{"compound": "amorphous multicomponent oxide with In, Ga and Zn cations in a mole ratio of 3:1:1", "system": "O atom (bonded to 4 In; 2.84 Å from the defect) at interstitial H (charge -1; as H on metal; nearest metals In at 1.8 Å, In at 2.2 Å, In at 2.8 Å, Ga at 3.6 Å and In at 3.6 Å)", "method": "LAK on r2SCAN geometries", "remark": "such values missed their lab check; a learned potential made the glass; the structure isn't a minimum in HSE06; usually not the lowest form at this charge; includes a lasting rearrangement of the glass", "nuclear quadrupole coupling constant C_Q of ¹⁷O [MHz]": 1.74}
{"compound": "amorphous Ga-Zn oxide (Ga:Zn = 5:1)", "system": "O atom (bonded to 3 Ga; 2.92 Å from the defect) at interstitial H (charge -1; as a hydroxyl; nearest metals Ga at 2.5 Å, Ga at 2.5 Å, Ga at 2.5 Å, Zn at 2.6 Å and Ga at 3.2 Å)", "method": "LAK on r2SCAN geometries", "remark": "such values missed their lab check; a learned potential made the glass; metals trap two of the electrons", "nuclear quadrupole coupling constant C_Q of ¹⁷O [MHz]": 4.74}
{"compound": "amorphous multicomponent oxide with In, Ga and Zn cations in a mole ratio of 1:3:6", "system": "O atom (bonded to 1 Ga and 2 Zn; 3.91 Å from the defect) at interstitial H (charge -1; as a hydroxyl; nearest metals Zn at 2.6 Å, Zn at 2.6 Å, Zn at 2.6 Å, Ga at 2.6 Å and Zn at 2.8 Å)", "method": "LAK on r2SCAN geometries", "remark": "such values missed their lab check; a learned potential made the glass; it may ionize in a larger cell; metals trap two of the electrons, and in HSE06 such forms are almost never as stable as charge +1; includes a lasting rearrangement of the glass", "nuclear quadrupole coupling constant C_Q of ¹⁷O [MHz]": 4.41}
{"compound": "amorphous ternary oxide containing indium and gallium in a mole ratio of 2 to 1", "system": "O atom (bonded to 3 In and 1 Ga; 3.22 Å from the defect) at an O vacancy (charge 0; the missing O was bonded to 3 In and 1 Ga; nearest metals In at 2.0 Å, In at 2.1 Å, In at 2.1 Å, Ga at 2.3 Å and Ga at 4.0 Å)", "method": "LAK on r2SCAN geometries", "remark": "such values missed their lab check; a learned potential made the glass; it may ionize in a larger cell", "nuclear quadrupole coupling constant C_Q of ¹⁷O [MHz]": -2.14}
{"compound": "amorphous multicomponent oxide with In, Ga and Zn cations in a mole ratio of 1:1:4", "system": "O atom (bonded to 4 Zn at 1.95 to 2.02 Å), quenched structure 5, no defects", "method": "LAK on r2SCAN geometries", "remark": "such values missed their lab check; a learned potential made the glass; the sign means little, as η is near 1", "nuclear quadrupole coupling constant C_Q of ¹⁷O [MHz]": -1.63}
{"compound": "amorphous In-Ga-Zn oxide (In:Ga:Zn = 2:1:3)", "system": "O atom (bonded to 1 In, 1 Ga and 1 Zn; 3.99 Å from the defect) at an O vacancy holding two H (charge +2; as one H on metal and a hydroxyl; the missing O was bonded to 3 In and 1 Zn; nearest metals In at 2.0 Å, Zn at 2.3 Å, In at 2.4 Å, In at 2.8 Å and Zn at 2.8 Å)", "method": "HSE06 on r2SCAN geometries", "remark": "such values missed their lab check; a learned potential made the glass", "nuclear quadrupole coupling constant C_Q of ¹⁷O [MHz]": 4.19}
{"compound": "amorphous multicomponent oxide with In, Ga and Zn cations in a mole ratio of 1:4:1", "system": "O atom (bonded to 3 Ga at 1.88 to 2.00 Å), quenched structure 4, no defects", "method": "LAK on r2SCAN geometries", "remark": "such values missed their lab check; a learned potential made the glass; the sign means little, as η is near 1", "nuclear quadrupole coupling constant C_Q of ¹⁷O [MHz]": -2.94}
{"compound": "amorphous ternary oxide containing indium and zinc in a mole ratio of 2 to 1", "system": "O atom (bonded to 2 In and 2 Zn; 3.61 Å from the defect) at an O vacancy with one H 3.3 Å away (charge -1; as H on metal; the missing O was bonded to 3 In and 1 Zn; the metals nearest to the vacant site are In at 1.8 Å, In at 1.9 Å, In at 2.0 Å, In at 3.4 Å and In at 3.5 Å)", "method": "HSE06 on r2SCAN geometries", "remark": "such values missed their lab check; a learned potential made the glass; metals trap two of the electrons, and in HSE06 such forms are almost never as stable as charge +1", "nuclear quadrupole coupling constant C_Q of ¹⁷O [MHz]": -4.89}
{"compound": "non-crystalline InGaZnO4", "system": "O atom (bonded to 2 In, 1 Ga and 1 Zn; to 1 In, 1 Ga and 1 Zn without the defect; 3.60 Å from the defect) at an O vacancy with one H 2.3 Å away (charge +1; as H on metal; the missing O was bonded to 1 In, 1 Ga and 2 Zn; the metals nearest to the vacant site are Ga at 2.0 Å, Zn at 2.2 Å, Zn at 2.4 Å, In at 3.0 Å and Ga at 3.1 Å)", "method": "HSE06 on r2SCAN geometries", "remark": "such values missed their lab check; a learned potential made the glass; the sign means little, as η is near 1", "nuclear quadrupole coupling constant C_Q of ¹⁷O [MHz]": -2.76}
{"compound": "amorphous ternary oxide containing gallium and zinc in a mole ratio of 2 to 1", "system": "O atom (bonded to 3 Ga; 2.25 Å from the defect) at an O vacancy (charge +2; the missing O was bonded to 2 Ga and 1 Zn; nearest metals Ga at 2.3 Å, Ga at 2.5 Å, Ga at 2.6 Å, Zn at 3.1 Å and Ga at 3.4 Å)", "method": "HSE06 on r2SCAN geometries", "remark": "such values missed their lab check; a learned potential made the glass", "nuclear quadrupole coupling constant C_Q of ¹⁷O [MHz]": 6.89}
{"compound": "amorphous ternary oxide containing indium and gallium in a mole ratio of 1 to 2", "system": "O atom (bonded to 1 In and 2 Ga; 3.15 Å from the defect) at an O vacancy (charge +2; the missing O was bonded to 1 In and 2 Ga; nearest metals In at 2.1 Å, Ga at 2.2 Å, Ga at 2.4 Å, Ga at 3.0 Å and Ga at 3.7 Å)", "method": "HSE06 on r2SCAN geometries", "remark": "such values missed their lab check; a learned potential made the glass; includes a lasting rearrangement of the glass", "nuclear quadrupole coupling constant C_Q of ¹⁷O [MHz]": 5.08}
{"compound": "amorphous multicomponent oxide with In, Ga and Zn cations in a mole ratio of 2:1:2", "system": "O atom (bonded to 1 In, 1 Ga and 1 Zn; 2.68 Å from the defect) at interstitial H (charge +1; as a hydroxyl; nearest metals Zn at 2.5 Å, Ga at 2.5 Å, Zn at 2.5 Å, In at 2.7 Å and In at 2.7 Å)", "method": "HSE06 on r2SCAN geometries", "remark": "such values missed their lab check; a learned potential made the glass; includes a lasting rearrangement of the glass", "nuclear quadrupole coupling constant C_Q of ¹⁷O [MHz]": 4.38}
{"compound": "amorphous ternary oxide containing indium and zinc in a mole ratio of 5 to 1", "system": "O atom (bonded to 4 In at 2.08 to 2.37 Å), quenched structure 4, no defects", "method": "r2SCAN with semicore states", "remark": "such values missed their lab check; a learned potential made the glass", "nuclear quadrupole coupling constant C_Q of ¹⁷O [MHz]": 3.30}
{"compound": "amorphous In-Zn oxide (In:Zn = 1:5)", "system": "O atom (neighbours Zn at 1.96 Å (which has 5 O), Zn at 1.99 Å (4 O), Zn at 2.01 Å (4 O), In at 2.08 Å (4 O); 2.57 Å from the defect) at an O vacancy holding one H (charge -1; as H on metal; the missing O was bonded to 2 In and 1 Zn; nearest metals In at 1.7 Å, Zn at 1.8 Å, In at 2.6 Å, Zn at 2.8 Å and In at 3.0 Å)", "method": "LAK on r2SCAN geometries", "remark": "such values missed their lab check; a learned potential made the glass; it may ionize in a larger cell; metals trap two of the electrons, and in HSE06 such forms are almost never as stable as charge +1", "nuclear quadrupole coupling constant C_Q of ¹⁷O [MHz]": 1.25, "ηQ": 0.03}
{"compound": "amorphous Ga-Zn oxide (Ga:Zn = 1:1)", "system": "O atom (bonded to 3 Ga; 2.77 Å from the defect) at an O vacancy holding two H (charge +2; as one H on metal and a hydroxyl; the missing O was bonded to 2 Ga and 1 Zn; nearest metals Ga at 1.9 Å, Ga at 1.9 Å, Ga at 3.5 Å, Zn at 3.8 Å and Ga at 3.8 Å)", "method": "LAK on r2SCAN geometries", "remark": "such values missed their lab check; a learned potential made the glass; includes a lasting rearrangement of the glass", "nuclear quadrupole coupling constant C_Q of ¹⁷O [MHz]": 3.95}
{"compound": "amorphous Ga-Zn oxide (Ga:Zn = 1:2)", "system": "O atom (bonded to 4 Zn; 3.13 Å from the defect) at interstitial H (charge -1; as a hydroxyl; nearest metals Zn at 2.3 Å, Zn at 2.4 Å, Zn at 2.4 Å, Zn at 2.7 Å and Ga at 2.9 Å)", "method": "DFT-r2SCAN", "remark": "such values missed their lab check; a learned potential made the glass; it may ionize in a larger cell; metals trap two of the electrons, and in HSE06 such forms are almost never as stable as charge +1; includes a lasting rearrangement of the glass", "nuclear quadrupole coupling constant C_Q of ¹⁷O [MHz]": 2.13, "ηQ": 0.83}
{"compound": "amorphous In-Ga oxide (In:Ga = 3:1)", "system": "O atom (bonded to 3 In at 2.09 to 2.14 Å), defect-free, quenched sample 6", "method": "r2SCAN with semicore states", "remark": "such values missed their lab check; a learned potential made the glass", "nuclear quadrupole coupling constant C_Q of ¹⁷O [MHz]": 5.26}
{"compound": "amorphous multicomponent oxide with In, Ga and Zn cations in a mole ratio of 1:3:2", "system": "O atom (bonded to 2 In and 1 Ga; 3.66 Å from the defect) at interstitial H (charge -1; as a hydroxyl; nearest metals Ga at 2.4 Å, Zn at 2.4 Å, In at 2.7 Å, Ga at 3.0 Å and Ga at 3.0 Å)", "method": "HSE06 on r2SCAN geometries", "remark": "such values missed their lab check; a learned potential made the glass; metals trap two of the electrons, and in HSE06 such forms are almost never as stable as charge +1", "nuclear quadrupole coupling constant C_Q of ¹⁷O [MHz]": 6.48}
{"compound": "amorphous multicomponent oxide with In, Ga and Zn cations in a mole ratio of 2:3:1", "system": "O atom (bonded to 3 In and 1 Zn at 2.13 to 2.23 Å), quenched structure 5, no defects", "method": "r2SCAN with semicore states", "remark": "such values missed their lab check; a learned potential made the glass", "nuclear quadrupole coupling constant C_Q of ¹⁷O [MHz]": 2.67}
{"compound": "amorphous ternary oxide containing indium and zinc in a mole ratio of 1 to 3", "system": "O atom (bonded to 1 In and 3 Zn; 3.24 Å from the defect) at an O vacancy (charge 0; the missing O was bonded to 4 Zn; nearest metals Zn at 1.6 Å, Zn at 1.8 Å, Zn at 1.9 Å, Zn at 2.1 Å and Zn at 3.5 Å)", "method": "DFT-r2SCAN", "remark": "such values missed their lab check; a learned potential made the glass", "nuclear quadrupole coupling constant C_Q of ¹⁷O [MHz]": 2.63, "ηQ": 0.36}
{"compound": "amorphous In-Ga-Zn oxide (In:Ga:Zn = 3:2:1)", "system": "O atom (bonded to 4 In; 2.39 Å from the defect) at an O vacancy (charge +2; the missing O was bonded to 3 In; nearest metals In at 2.0 Å, In at 2.3 Å, In at 2.4 Å, Ga at 3.1 Å and Ga at 3.4 Å)", "method": "LAK on r2SCAN geometries", "remark": "such values missed their lab check; a learned potential made the glass", "nuclear quadrupole coupling constant C_Q of ¹⁷O [MHz]": 3.67}
{"compound": "amorphous multicomponent oxide with In, Ga and Zn cations in a mole ratio of 4:1:1", "system": "O atom (bonded to 2 In, 1 Ga and 1 Zn; 2.48 Å from the defect) at interstitial H (charge -1; as H on metal; nearest metals Ga at 1.6 Å, Zn at 1.8 Å, In at 2.5 Å, Zn at 2.7 Å and Ga at 3.1 Å)", "method": "HSE06 on r2SCAN geometries", "remark": "such values missed their lab check; a learned potential made the glass; usually not the lowest form at this charge; includes a lasting rearrangement of the glass", "nuclear quadrupole coupling constant C_Q of ¹⁷O [MHz]": 3.41}
{"compound": "amorphous In-Zn oxide (In:Zn = 1:2)", "system": "O atom (bonded to 1 In and 3 Zn; 2.69 Å from the defect) at interstitial H (charge -1; as a hydroxyl; nearest metals Zn at 2.4 Å, Zn at 2.4 Å, Zn at 2.4 Å, Zn at 2.4 Å and In at 2.5 Å)", "method": "LAK on r2SCAN geometries", "remark": "such values missed their lab check; a learned potential made the glass; it may ionize in a larger cell; metals trap two of the electrons, and in HSE06 such forms are almost never as stable as charge +1; the sign means little, as η is near 1", "nuclear quadrupole coupling constant C_Q of ¹⁷O [MHz]": -2.46}
{"compound": "amorphous In-Ga oxide (In:Ga = 1:5)", "system": "O atom (bonded to 4 Ga; 2.68 Å from the defect) at an O vacancy (charge 0; the missing O was bonded to 1 In and 2 Ga; nearest metals Ga at 1.4 Å, In at 2.0 Å, Ga at 2.7 Å, Ga at 2.9 Å and Ga at 3.3 Å)", "method": "LAK on r2SCAN geometries", "remark": "such values missed their lab check; a learned potential made the glass; the sign means little, as η is near 1", "nuclear quadrupole coupling constant C_Q of ¹⁷O [MHz]": -2.44}
{"compound": "amorphous In2O3", "system": "O atom (bonded to 4 In; 3.57 Å from the defect) at an O vacancy holding one H (charge +1; as H on metal; the missing O was bonded to 4 In; nearest metals In at 2.0 Å, In at 2.3 Å, In at 2.4 Å, In at 2.8 Å and In at 4.0 Å)", "method": "LAK on r2SCAN geometries", "remark": "such values missed their lab check; a learned potential made the glass", "nuclear quadrupole coupling constant C_Q of ¹⁷O [MHz]": -2.49}
{"compound": "non-crystalline Ga2O3", "system": "O atom (bonded to 3 Ga; 1.63 Å from the defect) at interstitial H (charge -1; as a hydroxyl; nearest metals Ga at 2.4 Å, Ga at 2.6 Å, Ga at 2.6 Å, Ga at 2.7 Å and Ga at 2.8 Å)", "method": "LAK on r2SCAN geometries", "remark": "such values missed their lab check; a learned potential made the glass; metals trap two of the electrons; includes a lasting rearrangement of the glass", "nuclear quadrupole coupling constant C_Q of ¹⁷O [MHz]": 4.62}
{"compound": "amorphous In-Ga-Zn oxide (In:Ga:Zn = 10:1:1)", "system": "O atom (bonded to 4 In; 1.64 Å from the defect) at an O vacancy (charge +2; the missing O was bonded to 4 In; nearest metals In at 2.1 Å, In at 2.2 Å, In at 2.5 Å, In at 2.7 Å and In at 3.0 Å)", "method": "DFT-r2SCAN", "remark": "such values missed their lab check; a learned potential made the glass; includes a lasting rearrangement of the glass", "nuclear quadrupole coupling constant C_Q of ¹⁷O [MHz]": 3.69, "ηQ": 0.15}
{"compound": "amorphous In-Ga-Zn oxide (In:Ga:Zn = 5:1:6)", "system": "O atom (bonded to 1 In and 3 Zn; 3.21 Å from the defect) at an O vacancy holding one H (charge -1; as H on metal; the missing O was bonded to 1 In and 2 Zn; nearest metals Zn at 1.9 Å, Zn at 2.0 Å, In at 2.4 Å, In at 2.7 Å and Zn at 2.8 Å)", "method": "DFT-r2SCAN", "remark": "such values missed their lab check; a learned potential made the glass; metals trap two of the electrons, and in HSE06 such forms are almost never as stable as charge +1; the sign means little, as η is near 1", "nuclear quadrupole coupling constant C_Q of ¹⁷O [MHz]": 1.41, "ηQ": 0.98}